Computed values

LDA on r²SCAN+rVV10 geometries run on slab model of the monoclinic ZrO2 (-111) surface (P21/c, free-standing, 6 cation layers), unpassivated, 1 Ce on Zr sites per 44 Å² surface cell, dopants in the top cation layer (remark: the same calculation in r2SCAN+rVV10 missed its lab check) finished: Ce segregation energy relative to the film centre, negative when favourable = -0.892 eV per Ce